Computed values

crystal & symmetry & system & method & remark & result \\
\hline
monoclinic HfO2 & P21/c & Zr on Hf's site next to interstitial Cu, in its lowest form at each charge & hybrid DFT (HSE06) & not checked against measurements & Ω$_{rel}$ for q = -1 with E$_{F}$ at the valence-band maximum 11.2 Å^3; defect relaxation volume in charge state -1 at E$_{F}$ = E$_{CBM}$ 11.2 Å^3; strain derivative of the defect formation energy, dE_f/dε, for biaxial tension in the (001) plane, q = -1, E$_{F}$ at the VBM -222 meV/%; dE^f/dε under [100] uniaxial tension, charge state -1, E$_{F}$ = E$_{V}$ -138 meV/% \\
reaction Mo(N(CH3)2)3(NH2)* + H* → Mo(N(CH3)2)2(NH2)* + HN(CH3)2* on Mo/N-terminated β-Mo2N(001) & - & - & harmonic transition-state theory on RPBE//rev-vdW-DF2 & the saddle is only one stage's, and another may be higher; DFT didn't follow the whole path & log10 of the forward rate constant in s⁻¹ at 200 °C, per site at unit coverages -4.8; log10 of the forward rate constant in s⁻¹ at 300 °C, per site at unit coverages -1.7; log10 of the forward rate constant in s⁻¹ at 400 °C, per site at unit coverages 0.5; log10 of the backward rate constant in site⁻¹ s⁻¹ at 300 °C and unit coverages -7.7 \\